Computed values

crystal, symmetry, case, functional, calculated band gap [eV]
TaNi5, F-43m, -1.2% uniaxial strain along [111], HSEsol, 0.00
BeZnCd4Te6, Cm, -, HSE12s+SOC, 1.74
NbPd2Cu, P4/mmm, -, TPSS, 0.00
ordered Mg0.5Cd0.25Zn0.25O, I-42m, -, PBEsol+D3(BJ)+U, 1.61